According to HSE06, Ga$_{2}$AsN (space group P$\bar{4}$m2) (remark: doubtful: it includes the strain energy of another functional's geometry) has a mixing energy relative to GaAs and GaN in the F$\bar{4}$3m structure of 355.0 meV/atom. According to HSE06, Ga4AsN3 (space group P-43m) (remark: doubtful: it includes the strain energy of another functional's geometry) has a mixing energy relative to GaAs and GaN in the F$\bar{4}$3m structure of 318.8 meV/atom.